Simulation summary

With HSE, we obtain for oxygen vacancy (V_O) close to the interface between amorphous ZrO₂ and amorphous Al₂O₃ (a-ZrO₂ side, 0.6 Å from interface 2, local coordination 1 Al + 3 Zr) (remark: one site in one model) a net spin moment (charge state +2) of 0.00 μB and a shortest distance across the vacancy, Al-Zr (charge state +2) of 3.43 Å.
Calculations on a near-interface O vacancy with incorporated NH in model 2 of the a-SiO₂/a-InGaZnO₄ stack (a-InGaZnO₄ side of interface 1, d = 6.6 Å) with HSE (remark: one site in one model; the passivant doesn't stay bonded at the defect) yield a net spin moment (charge state +2) of 0.00 μB.
With RPBE-D3(0) on r2SCAN+rVV10 geometries, we obtain for a lone Ne atom on a substrate-free monolayer of hexagonal BN with one vacant B site (physisorbed configuration) a net spin moment of 1 μB, a size of the largest atomic moment that opposes the main one (in its PAW sphere) of 0.42 μB and a size of the largest atomic moment (in its PAW sphere) of 0.53 μB.
With HSE, we obtain for C_i near the SiO₂/4H-SiC(11̄00) interface (3.9 Å into the 4H-SiC from interface 1, bonded to 1 C + 2 Si at charge +2, bonded to 1 C + 3 Si at charge -2) (remark: one site in one model) a net spin moment (charge state -1) of 1 μB, a length of the C atom's shortest bond, to C (charge state -1) of 1.443 Å, an intrinsic atomic orbital (IAO) charge of the C atom (charge state -1) of -0.83 e and a largest Hirshfeld spin of one atom, on C (charge state -1) of 0.47 μB.
With HSE, we obtain for an N dangling bond (backed by two Si) with Se in place of the N near the interface of Si4O5N2 on Si(001) (a-Si₄O₅N₂ side of interface 2, d = 4.5 Å) (remark: one site in one model) a net spin moment (charge state 0) of 0.00 μB, a length of the Se atom's shortest bond, to Si (charge state 0) of 2.247 Å and an intrinsic atomic orbital (IAO) charge of the Se atom (charge state 0) of -0.35 e.
Calculations on C-doped puckered GeS monolayer, C on the S sublattice, free-standing with HSE (remark: such sites, shapes and spins missed their lab check) yield a net spin moment (charge 0) of 0.0 μB, a distance from the C atom to its nearest neighbour, Ge (charge 0) of 1.79 Å, a Bader charge of the C atom (charge 0) of -1.35 e, a net spin moment (charge -1) of 1 μB, a distance from the C atom to its nearest neighbour, Ge (charge -1) of 1.92 Å and a Bader charge of the C atom (charge -1) of -1.37 e.
With HSE, we obtain for a Si DB (Ge, O and Si back bonds) + H near the interface of HfO₂/SiO₂ with Si₀.₅Ge₀.₅(001) pseudomorphic to Si (d = 0.4 Å from interface 4 into Si₀.₅Ge₀.₅, lower Si₀.₅Ge₀.₅(001)/SiO₂ interface) (remark: one site in one model) a net spin moment (charge state 0) of 0.00 μB.
With HSE, we obtain for an O vacancy with added 2 H near the interface of orthorhombic Hf0.5Zr0.5O2(100) on amorphous SiO2 (0.3 Å into the orthorhombic Hf0.5Zr0.5O2 from interface 1) (remark: one site in one model; the passivant doesn't stay bonded at the defect) a net spin moment (charge state +4) of 0.00 μB.
With HSE, we obtain for interstitial H near the interface of amorphous Al2O3 on amorphous In3GaZn2O8 (5.8 Å into the amorphous Al2O3 from interface 1, bonded to 1 O at charge +1, bonded to 2 Al at charge -1) (remark: one site in one model) a net spin moment (charge state 0) of 1 μB, an intrinsic atomic orbital (IAO) charge of the H atom (charge state 0) of 0.06 e and a largest Hirshfeld spin of one atom, on H (charge state 0) of 0.60 μB.
With HSE, we obtain for Ti on W's site beside O on Se's site in free-standing monolayer 2H-WSe2 (remark: the spin is unsure; such sites, shapes and spins missed their lab check) a net spin moment (charge +1) of 1 μB.
With rev-vdW-DF2 on r2SCAN+rVV10 geometries, we obtain for a single H atom on a pristine freestanding hexagonal SiO₂ bilayer (landing-site geometry) a net spin moment of 1 μB.
Calculations on a vacant O site near the interface of (001)-oriented monoclinic HfO₂ on amorphous SiO₂ (0.8 Å into monoclinic HfO₂ from interface 2, site bonded to 2 Hf) with HSE (remark: one site in one model) yield a net spin moment (charge state +2) of 0.00 μB and a shortest distance across the vacancy, Hf-Hf (charge state +2) of 4.14 Å.